Task: estimate the r²SCAN result for In-site Si (Si_In) in In3AlGa2P6 in P31m, No. 157 (1 out of 9).
Answer: lattice constant a 6.904 Å, lattice constant c 6.571 Å, mean distance from the doped site to its 4 nearest neighbours 2.284 Å and change in volume per atom -1.686 %

Q: What does PBEsol+D3 give for the (100) surface of Cd5S4Se in Imm2 (6.2 Å film) (remark: doubtful: it includes the strain energy of another functional's geometry)?
A: The surface energy is 0.67 J/m².

Q: What does GGA-PBEsol give for Au-site Cu (Cu_Au) in AuGaAl in R-3m, No. 166 (1 out of 8) (remark: doubtful)?
A: The substitution energy is 0.73 eV.

Q: What does LDA give for Si-site P (P_Si) (site 4 of 4) in Zr3Si5C8 in P-4, No. 81 (1 out of 10)?
A: The substitution energy is 1.18 eV.

Task: estimate the HSE result for Ba2LiOsO6 in Fm-3m.
Answer: largest spin moment on one atom 0.009 μB

Task: estimate the GGA-PBE result for the (10-10) facet of AlCu in R-3m, No. 166 (6.4 Å slab).
Answer: density of states within about 0.2 eV of the Fermi level 0.319 states/eV per atom

Q: What does r2SCAN+rVV10 give for neutral Co on the Al site (Co_Al) (next to 6 Co and 2 Ni) in Co2NiAl3 in P-3m1, No. 164 (36-site supercell)?
A: The density of states within about 0.4 eV of the Fermi level is 0.348 states/eV per atom, the spin polarisation near the Fermi level is 10.01 % and the largest spin moment on one atom is 2.134 μB.

Q: What does SevenNet-l3i5 (machine-learned potential) give for the (10-10) facet of HfTi2N3 in P-3m1, No. 164 (7.9 Å slab)?
A: The surface energy is 2.29 J/m².